[DFT-r2SCAN] HfTa₂C₂ (Immm, #71), single hydrogen impurity atom: heat of solution of hydrogen on the carbon sublattice = 0.52 eV, solution energy of H on the C site at saturation = 1.37 eV, ΔV per H-for-C substitution = -2.9 Å^3